Simulation summary

- orthorhombic Si2W (#66), dilute As solute: DFT-r2SCAN solution energy of As relative to its pure element 1.26 eV, enthalpy of solution of As at saturation 1.29 eV, misfit volume of As 3.2 Å3, excess of the dissolution enthalpy at saturation over its element-referenced value 0.03 eV
- wurtzite-derived N3SbZn2, (100) facet: DFT-r2SCAN surface energy σ 1.21 J/m2
- monoclinic In14MgO24Ru (#5): DFT-r2SCAN shear modulus μ 63 GPa, Young's modulus 169 GPa
- tetragonal P2Ru2Sr (#139), (001) facet: DFT-r2SCAN surface energy σ 0.86 J/m2